DFT results

crystal	symmetry	system	theory	remark	result
α-quartz SiO2	P3221	N on O's site next to a vacancy of O, charge -1, atom: O with 2 Si at 1.61 to 1.67 Å, 2.5 Å from the defect	r2SCAN ΔSCF	such values missed their lab check	change in oxygen 1s binding energy from its perfect-crystal value -1.71 eV; initial-state component of the oxygen 1s XPS chemical shift, referenced to the defect-free host -1.37 eV; core-hole screening component of the oxygen 1s XPS chemical shift vs. the defect-free crystal -0.34 eV
zircon-type HfSiO$_{4}$	-	Si monovacancy (V$_{Si}$), charge -1, spin 1/2, about C1 symmetry, nucleus: O with 2 Hf at 1.95 to 1.96 Å, 2.49 Å from the atom with the most spin	DD-PBE0 on HSE06 geometries	-	¹⁷O Fermi contact term -18.9 MHz; ¹⁷O dipolar hyperfine coupling T (A∥ = a$_{iso}$ + 2T) -5.65 MHz; spin-up minus spin-down electron count in the atom's Voronoi cell 0.031 electrons
fluorinated anatase TiO2(101), with 5.2 terminal F and 5.2 bridging F per nm²	-	etch step *TiF2 + *O + HF(g) + H2O(g) → *TiF2-F + *O-H + H2O(g) (HF splitting its H-F bond over TiF2 and O, with H2O as the proton's relay), surface area of 1.16 nm² per cell	ωB97M-V//r2SCAN+rVV10	not checked against measurements	total binding energy of the two co-adsorbed molecules before reaction (negative if bound) -0.72 eV; reaction energy from the separated reactants to the separated products 0.60 eV
wurtzite AlN with Mg on 8.33% of the cation sites and Ti on 8.33% of the cation sites	-	(0001) film at -1% biaxial strain, one quasi-random Al40Mg4Ti4N48 cell	DFT-PBEsol	the same calculation in r2SCAN+rVV10 missed its lab check	squared thickness-mode coupling factor k_t² 8.2 %
wurtzite GaN with Zn on 2.08% of the cation sites and O on 2.08% of the anion sites	-	stress-free, one quasi-random Ga47ZnN47O cell, lowest unconstrained path found for polarization reversal in 48 formula units	r2SCAN+rVV10	-	volume per cation site at the transition state 23.23 Å³; c/a ratio at the transition state 1.649; calculated bandgap energy (at the transition state) 2.1 eV
reaction Al(dmap)(CH3)* → Al(dmap)* + CH3* on Ni(111)	-	dmap: 1-dimethylamino-2-propoxide	rev-vdW-DF2	this method puts whole depositions too far uphill	reaction energy E$_{rxn}$, non-interacting separate adsorbates -0.26 eV
WO$_{2}$* → WO* + O* on W(110)	-	-	harmonic transition-state theory on r2SCAN+rVV10//rev-vdW-DF2	the same calculation in rev-vdW-DF2 missed its lab check on barriers	log10 of the forward rate coefficient in s⁻¹ at 200 °C 4.0; log10 of the forward rate coefficient in s⁻¹ at 300 °C 5.5; log10 of the forward rate coefficient in s⁻¹ at 400 °C 6.6; log10 k$_{b}$ (s⁻¹ per site, unit coverages) at 300 °C 6.9; log10 γ at 300 °C, γ = reaction probability per gas-surface collision 0.0
Si$_{0.5}$Ge$_{0.5}$(100)-(2×1):H surface (one H per dimer atom)	-	reaction Si-H* + ZrCl4 → Si-ZrCl3* + HCl (ligand exchange on a hydrogen-ended surface), A = 1.22 nm² per surface cell	transition-state theory on ωB97M-V//r2SCAN+rVV10 with a CCSD(T) cluster correction	not checked against measurements; one random arrangement of the alloy; the products lie above the transition state	log₁₀ of the rate of crossing the barrier from the gas, per free site, in s⁻¹, at p = 1 Torr and T = 100 °C -13.8; log₁₀ of the rate of crossing the barrier from the gas, per free site, in s⁻¹, at p = 1 Torr and T = 200 °C -10.5; log₁₀ of the rate of crossing the barrier from the gas, per free site, in s⁻¹, at p = 1 Torr and T = 300 °C -8.2; log₁₀ of the rate of crossing the barrier from the gas, per free site, in s⁻¹, at p = 1 Torr and T = 400 °C -6.7; log10 k$_{ads}$→TS (k in s⁻¹) at 100 °C -9.9; log10 k$_{ads}$→TS (k in s⁻¹) at 200 °C -5.0
gas-phase reaction WOBr4 → WOBr3 + Br	-	-	PBE0-D3(BJ)	-	d(W-Br) to the leaving ligand in the reactant 2.441 Å; summed Wiberg-Mayer bond order to the departing ligand 0.91; relaxed force constant of the bond that breaks 182 N/m; QTAIM charge of the leaving ligand in the reactant -0.42 e; electronic dissociation energy to unrelaxed fragments 309 kJ mol⁻¹
an isolated pair of neutral B and In atoms	-	lowest electronic state found, relative to the separate atoms	scalar-relativistic CCSD(T)	not checked against measurements	pair interaction energy at an interatomic distance of 0.4 Å 971.0 eV; pair interaction energy at an interatomic distance of 0.45 Å 718.1 eV; pair interaction energy at an interatomic distance of 0.5 Å 543.6 eV; pair interaction energy at an interatomic distance of 0.6 Å 314.5 eV; pair interaction energy at an interatomic distance of 0.7 Å 183.5 eV; pair interaction energy at an interatomic distance of 0.8 Å 110.5 eV
an isolated pair of neutral La and Hg atoms	-	lowest electronic state found, positive if the Hg end is positive	scalar-relativistic r2SCAN	-	dipole moment μ at an interatomic distance of 1.5 Å -7.20 D; dipole moment μ at an interatomic distance of 1.6 Å -7.46 D; dipole moment μ at an interatomic distance of 1.8 Å -3.94 D; dipole moment μ at an interatomic distance of 2 Å -3.33 D; dipole moment μ at an interatomic distance of 2.2 Å -2.55 D; dipole moment μ at an interatomic distance of 2.4 Å -1.55 D
tetragonal BaTiO$_{3}$	No. 99	As-for-Ba substitution (As$_{Ba}$)	DD-RSH-CAM	the perfect host is probably unstable at 0 K	(2+/+) CTL above the VBM 1.28 eV; (2+/+) CTL below the CBM 3.07 eV
wurtzite AlN	P63mc	Ge on N's site, charge +1, spin 1, about Cs symmetry, nucleus: Al with 4 N at 1.86 to 1.93 Å, 4.71 Å from the atom with the most spin, mean of 2 alike	DFT-HSE06	the isotropic part lacks core polarization	²⁷Al isotropic hyperfine coupling constant 5.76 MHz; b(²⁷Al) = (A$_{∥}$ − A$_{iso}$)/2 0.98 MHz
hydroxyl-covered (0001) face of alpha-Al$_{2}$O$_{3}$ with 15.3 bridged OH groups/nm²	-	band of the rock of SiH2 bonded to Cl and O (mixed with the twist of SiH2 bonded to Cl and O; one mode per cell) at the reacting site after the step O-H* + SiH2Cl2 → O-SiH2Cl* + HCl, in-plane cell area of 1.4 nm²	rev-vdW-DF2	not checked against measurements; the product may have lower forms	infrared intensity I$_{⊥}$ (per cell, field perpendicular to the surface plane) 3.7 km/mol
tetragonal (P4mm) BaTiO$_{3}$(001) sandwiched between short-circuited Pt(001) electrodes	-	25 cation planes thick, ending in TiO2, fcc Pt strained to fit the film, abrupt single-domain model, planes counted from the interface that the polarization points away from	r2SCAN+rVV10	not checked against measurements	layer-projected DOS at the Fermi energy, cation layer 19 0.063 per eV per cation; layer-projected DOS at the Fermi energy, cation layer 20 0.0013 per eV per cation; layer-projected DOS at the Fermi energy, cation layer 21 0.15 per eV per cation; layer-projected DOS at the Fermi energy, cation layer 22 0.0027 per eV per cation; layer-projected DOS at the Fermi energy, cation layer 23 0.27 per eV per cation; layer-projected DOS at the Fermi energy, cation layer 24 0.015 per eV per cation
amorphous Ta2O5 with 4.7 OH per nm²	-	tetrakis(dimethylamido)hafnium adsorbed on a full inhibitor layer of ethanol (bound by EtOH + OH* → C2H5O* + H2O; 4.7 per nm²), 1.27 nm² cell	HSE06-D3(BJ)//r2SCAN+rVV10	not checked against measurements; one patch of a glass that a learned potential made; the slab has a lower form	adsorption energy for molecular (undissociated) adsorption, negative if favorable -1.29 eV
clean Ag(111)	-	reaction MoO2Cl2 → MoO2Cl* + Cl* (dissociative adsorption), A = 1.15 nm² per surface cell	transition-state theory on rev-vdW-DF2//r2SCAN+rVV10	r2SCAN+rVV10 missed its lab check on barriers; the saddle may be that of another motion	log₁₀ of the rate of crossing the barrier from the gas, per free site, in s⁻¹, at p = 1 Torr and T = 300 °C 4.1; log₁₀ of the rate of crossing the barrier from the gas, per free site, in s⁻¹, at p = 1 Torr and T = 400 °C 3.7; log10 of the rate coefficient in s⁻¹ for crossing the barrier from the path's starting point at 100 °C 11.1; log10 of the rate coefficient in s⁻¹ for crossing the barrier from the path's starting point at 200 °C 11.3; log10 of the rate coefficient in s⁻¹ for crossing the barrier from the path's starting point at 300 °C 11.5; log10 of the rate coefficient in s⁻¹ for crossing the barrier from the path's starting point at 400 °C 11.6
CH$_{2}$NH* → CH$_{2}$N* + H* on the Si-terminated NiSi$_{2}$(111) surface	-	-	rev-vdW-DF2	-	N-H bond length in the transition state (breaking bond) 1.55 Å; magnitude of the imaginary frequency at the transition state in the rigid-slab approximation 1207 cm^-1; total net Bader charge of the adsorbed species in the TS geometry -1.70 e; zero-point energy correction to the forward activation energy -0.17 eV
the gas-phase dissociative ionization e⁻ + RhCp(CO)(PMe3) → RhCp(PMe3)⁺ + CO + 2 e⁻	-	-	B2GP-PLYP-D3(BJ)//ωB97X-D3(BJ)	not checked against measurements	thermochemical threshold at 0 K 8.59 eV
isolated neutral B–V atom pair	-	pair energy minus the sum of the isolated-atom energies, lowest state found	scalar-relativistic MP2	not checked against measurements	pair interaction energy at an interatomic distance of 1.6 Å -2.206 eV
C	No. 227	ordered alloy formed by replacing 1 out of every 16 C atoms with Sn, C$_{15}$Sn (F-43m), uncharged cell, stretched in the [111] direction with all other strains free to relax	DFT-r2SCAN	-	interatomic distance for the most elongated C–C neighbor pair under 5.6% tensile strain 1.968 Å; interatomic distance for the most elongated C–C neighbor pair under 6.2% tensile strain 2.009 Å; interatomic distance for the most elongated C–C neighbor pair under 7.5% tensile strain 2.099 Å
β-Ga$_{2}$O$_{3}$	-	Ti-for-Ga substitution (Ti$_{Ga}$), 4i lattice site, nearest-neighbour shell of 6 O atoms, mean separation 2.00 Å	DD-RSH-CAM	less sure for a partly filled d or f shell; the host's gap may be too wide; this method missed its lab check	(+/0) CTL above the VBM 4.26 eV; donor ionization energy (+/0) 1.49 eV
monoclinic HfO2	P21/c	Li on Hf's site, charge -2, spin 1/2, about C1 symmetry, nucleus: O with 1 Li at 1.93 Å and 2 Hf at 1.95 to 2.02 Å, 2.81 Å from the atom with the most spin	DFT-HSE06	this charge is never the stable one	¹⁷O Fermi contact term -4.95 MHz; ¹⁷O dipolar hyperfine coupling T (A∥ = a$_{iso}$ + 2T) -3.06 MHz; oxygen-17 quadrupole coupling constant (QCC) 1.40 MHz; η 0.64; spin-up minus spin-down electron count in the atom's Voronoi cell 0.016 electrons; PAW-sphere s spin population of the atom 0.001 electrons
diamond cubic Si	Fd-3m	Sn on Si's site next to interstitial Si, charge +1, spin 1/2, about Cs symmetry, nucleus: Si with 4 Si at 2.35 to 2.36 Å, 4.5 Å from the atom with the most spin, mean of 2 alike	DFT-HSE06	this charge is never the stable one; the isotropic part lacks core polarization	²⁹Si HFC A$_{xx}$ (principal value of smallest magnitude) -63.7 MHz; median-magnitude eigenvalue of A(²⁹Si) -64.0 MHz; ²⁹Si principal hyperfine coupling constant of largest magnitude -71.1 MHz
dissociation of adsorbed CH3CH2C(O)CHCCHCH into adsorbed CH3CH2C(O)CHCCHC and H on Ir(211)	-	-	optB88-vdW//rev-vdW-DF2	not checked against measurements	reaction energy E$_{rxn}$, non-interacting separate adsorbates -0.16 eV
reaction in which H$_{2}$O$_{2}$ in water oxidizes the germanium–silicon bond of the SiGe model cluster Ge(SiH$_{3}$)$_{2}$F-SiH$_{3}$	-	3 more waters included explicitly, 1 mol dm⁻³ etchant, oxidation proceeds stepwise	ωB97M-V/SMD//B3LYP-D4	this method missed its lab check; ωB97M-V's barriers for Ge and SiGe are far above those from measured etch rates	Gibbs energy of activation at 25 °C taken as the largest increase from the reactants or any preceding minimum 102.9 kJ mol⁻¹; log10 of the pseudo-first-order Eyring rate constant per bond in s⁻¹ at 25 °C and 1 mol/L etchant -5.2; log_10 of the per-bond second-order Eyring rate constant (M⁻¹ s⁻¹) at 25 °C in the dilute limit -5.2
gaseous ZrCp(NH2)2	-	name: diamido(cyclopentadienyl)zirconium	binary-encounter-Bethe (BEB) theory on Hartree-Fock orbitals with an ωB97M-V threshold	not checked against measurements; Hartree-Fock's electronic state may differ from DFT's	total ionization cross section at an incident electron energy of 8 eV 0.618 Å²; total ionization cross section at an incident electron energy of 10 eV 1.34 Å²; total ionization cross section at an incident electron energy of 12 eV 2.81 Å²; total ionization cross section at an incident electron energy of 15 eV 4.98 Å²; total ionization cross section at an incident electron energy of 20 eV 9.24 Å²; total ionization cross section at an incident electron energy of 30 eV 15.3 Å²
Nb-doped Σ7 (321)[-111] symmetric tilt grain boundary in bcc Mo	-	A = 0.93 nm² per solute	DFT-PBEsol	only its sign in r2SCAN was checked against measurements	change in ideal work of separation per segregant atom, Rice-Wang thermodynamic model, segregant at its most favourable site on either fracture surface (negative if embrittling) 0.12 eV
Sr-substituted m-phase ZrO$_{2}$ (P21/c) with a Sr cation fraction of 3.12% and a compensating O-vacancy fraction of 1.56%	-	epitaxially strained to the (111) plane of the polar phase at +1% biaxial strain, in its own lowest-energy orientation, single Zr$_{31}$SrO$_{63}$ SQS	HSE06 on r2SCAN+rVV10 geometries	not checked against measurements	calculated bandgap energy (counting any defect levels) 5.1 eV
SiO2 on Si(001) under 1.5% biaxial tension	-	Si atom (bonded to 4 Si at 2.36 to 2.43 Å; 0.5 Å into the Si from the interface) in a stack	PBEsol ΔSCF on HSE06 geometries	atoms' shifts narrowly missed their lab check; one small model of the interface; the frozen core made Si's shifts 12% too large in test molecules	Si 2p core-electron binding energy shift (ΔCEBE), with the average inside the silicon set to zero 0.04 eV; initial-state contribution to the Si 2p core-level shift relative to the mean line inside the Si -0.09 eV; Si 2p binding-energy shift due to final-state effects (reference: average line inside the silicon) 0.13 eV
amorphous indium zinc oxide with an atomic In:Zn ratio of 2:1	-	O atom (bonded to 3 In and 1 Zn; 2.90 Å from the defect) at interstitial H (charge -1; as H on metal; nearest metals In at 1.9 Å, In at 1.9 Å, In at 3.0 Å, In at 3.1 Å and In at 3.4 Å)	DFT-r2SCAN	such values missed their lab check; a learned potential made the glass; the structure isn't a minimum in HSE06; usually not the lowest form at this charge	C_Q(¹⁷O) -0.99 MHz; quadrupole asymmetry parameter η 0.64
the gas-phase dissociative electron attachment e⁻ + CHF2Br → CHF2 + Br⁻	-	-	CCSD(T)//ωB97X-D3(BJ)	not checked against measurements	thermochemical threshold at 0 K -0.33 eV